Computed values

Within hybrid DFT (HSE06), a neutral scandium vacancy (next to 7 Ir, 1 Pt and 6 Sc) in PtIr₅Sc₆ (Cmmm) (36-atom cell, from the pure elements) (remark: doubtful: it includes the strain energy of another functional's geometry) is found to have an energy of formation of 4.3 eV.
Within DFT (r2SCAN), the (112̄0) surface plane of Al₅PAsSb₃ (R3m) (4.2 Å film) is found to have a calculated direct band gap of 2.134 eV.